With r²SCAN, we obtain for an O atom (neighbours Ga at 1.90 Å (which has 4 O), Ga at 1.91 Å (4 O), In at 2.31 Å (7 O), In at 2.63 Å (5 O); 2.82 Å from the defect) at an O vacancy holding two H (charge 0; as two H on metals; the missing O was bonded to 2 In and 2 Zn; nearest metals In at 2.0 Å, Zn at 2.0 Å, Zn at 2.2 Å, In at 2.7 Å and Ga at 3.3 Å) in amorphous InGaZnO4 (cooled at 3 K/ps) (remark: not checked against measurements; a learned potential made the glass; with the core hole its sign may differ) an O 1s BE shift (initial state only) vs. mean O BE of the defect-free film of 0.37 eV and a change in the atom's initial-state O 1s binding energy on introducing the defect of 0.35 eV.